First-principles data

Q: What does r2SCAN+rVV10 give for Li₄Sn (P2₁3)?
A: The modulus of rigidity (G) is 19 GPa and the Young's modulus (Y) is 45 GPa.

Q: What does r2SCAN+rVV10 give for Mn₂Te₄Zr (P2₁/m)?
A: The ρ is 6.44 g/cc, the ΔE vs. competing phases is 57 meV per atom, the atomisation energy per atom is 3.99 eV per atom and the total DOS at the Fermi energy is 0.38 per eV per atom.